According to PET-OMAD-S (machine-learned potential), ilmenite-type LiNbO3 ((10-10)-plane biaxial strain: +2.4%, cell clamped out of plane) has a strain energy of 6.836 meV atom⁻¹ and an average of the two in-plane principal stresses (tension taken as positive) of 3.885 GPa. According to rigid-ion Morse (force field), rhombohedral CuAlTi2O6 (space group R3) (-2.25% biaxial strain parallel to (0001)) has a strain energy of 14.41 meV atom⁻¹ and an average of the two in-plane principal stresses (tension taken as positive) of -11.20 GPa. According to r2SCAN meta-GGA, tetragonal KNaAl2Te4 (space group I422) (ε_[001] = +1.5%, uniaxial) has a strain energy of 1.478 meV atom⁻¹ and a uniaxial stress (tension positive) of 1.012 GPa. At the AM05 level, skutterudite IrSb3 (ε_[111] = -0.8%, uniaxial) shows a strain energy of 0.726 meV atom⁻¹ and a uniaxial stress (tension positive) of -1.151 GPa. At the PET-OMat-S (machine-learned potential) level, hcp Y ((0001)-plane biaxial strain: +2.4%, cell clamped out of plane) shows a strain energy of 9.485 meV atom⁻¹ and an average of the two in-plane principal stresses (tension taken as positive) of 1.915 GPa. At the DFT (PBE) level, monoclinic CuGaW2O8 (space group P2) (-1.5% biaxial strain parallel to (001)) shows a strain energy of 4.111 meV atom⁻¹ and an average of the two in-plane principal stresses (tension taken as positive) of -3.770 GPa. At the DFT-LDA level, tetragonal YSc2InN4 (space group I-4m2) (+1% biaxial strain parallel to (001)) shows a strain energy of 2.863 meV atom⁻¹ and an average of the two in-plane principal stresses (tension taken as positive) of 3.664 GPa. According to CHGNet 0.3.0 (machine-learned potential), rhombohedral LiSr3IrO6 (space group R-3c) ((0001)-plane biaxial strain: +1%, cell clamped out of plane) has a strain energy of 1.618 meV atom⁻¹ and an average of the two in-plane principal stresses (tension taken as positive) of 1.842 GPa. At the DFT (PBE) level, monoclinic Ga2Se3 (-0.5% biaxial strain parallel to (100)) shows a strain energy of 0.453 meV atom⁻¹ and an average of the two in-plane principal stresses (tension taken as positive) of -0.369 GPa. According to PET-OMat-S (machine-learned potential), rhombohedral Al2O3 (space group R-3) ([1-100], [0001] shear strain component = +3%) has a strain energy of 2.381 meV atom⁻¹ and a stress in shear of 2.723 GPa. At the modified Tersoff (force field) level, lonsdaleite Si (-2.25% biaxial strain parallel to (0001)) shows a strain energy of 14.90 meV atom⁻¹ and an average of the two in-plane principal stresses (tension taken as positive) of -5.455 GPa. According to PET-OMat-S+D3(BJ) (machine-learned potential), CdZnS2 (space group Ima2) (-4.5% biaxial strain in the (100) plane) has a strain energy of 28.79 meV atom⁻¹ and an average of the two in-plane principal stresses (tension taken as positive) of -4.465 GPa. At the DFT-LDA level, monoclinic CoNiSi4 (space group C2/m) (+2% biaxial strain parallel to (001)) shows a strain energy of 8.311 meV atom⁻¹ and an average of the two in-plane principal stresses (tension taken as positive) of 5.447 GPa. At the rigid-ion Morse (force field) level, tetragonal BaSr2Ti3O9 (space group P4/mmm) (-0.8% biaxial strain parallel to (001)) shows a strain energy of 1.193 meV atom⁻¹ and an average of the two in-plane principal stresses (tension taken as positive) of -2.001 GPa. According to rigid-ion Morse (force field), normal spinel NiAl2O4 (ε_[110] = +1.5%, uniaxial) has a strain energy of 1.450 meV atom⁻¹ and a uniaxial stress (tension positive) of 3.278 GPa. At the DFT (PBEsol) level, monoclinic TaVP2 (space group C2) (-1% biaxial strain parallel to (001)) shows a strain energy of 4.388 meV atom⁻¹ and an average of the two in-plane principal stresses (tension taken as positive) of -4.880 GPa. According to r2SCAN meta-GGA, In4Ga2P3As3 (space group Cm) (+3.6% shear strain between [001] and [010]) has a strain energy of 2.494 meV atom⁻¹ and a stress in shear of 0.884 GPa. At the MACE-MPA-0 (machine-learned potential) level, monoclinic Si2CO6 (space group C2) (ε_[010] = -1.2%, uniaxial) shows a strain energy of 0.678 meV atom⁻¹ and a uniaxial stress (tension positive) of -1.683 GPa. At the SevenNet-l3i5+D3(BJ) (machine-learned potential) level, triclinic Al2TaNbN4O2 (space group P1) (+2% biaxial strain parallel to (001)) shows a strain energy of 5.671 meV atom⁻¹ and an average of the two in-plane principal stresses (tension taken as positive) of 2.813 GPa. According to PET-OMAD-S (machine-learned potential), Pt (space group Fm-3m) (+1.6% biaxial strain in the (001) plane, other dimensions held) has a strain energy of 12.10 meV atom⁻¹ and an average of the two in-plane principal stresses (tension taken as positive) of 7.843 GPa. According to MACE-MPA-0 (machine-learned potential), orthorhombic Fe2Co3Ni3 (space group Pmc2_1) ([001], [010] shear strain component = +3.6%) has a strain energy of 2.267 meV atom⁻¹ and a stress in shear of 1.824 GPa. According to DFT (PBE), monoclinic PtNiCu2 (space group C2/m) ((010)-plane biaxial strain: +3%, cell clamped out of plane) (remark: doubtful) has a strain energy of 27.17 meV atom⁻¹. According to r2SCAN meta-GGA, cubic Cu2O (space group Pn-3m) ((111)-plane biaxial strain: +3%, cell clamped out of plane) (remark: doubtful: it includes the strain energy of another functional's geometry) has a strain energy of 32.44 meV atom⁻¹. According to DFT (PBEsol), a 2D slab of In3GaS4 (in-plane ε_xx = ε_yy = +0.5%) has a strain energy of 0.165 meV atom⁻¹ and a mean in-plane stress (σ_xx + σ_yy)/2 (negative in compression) of 0.427 N/m.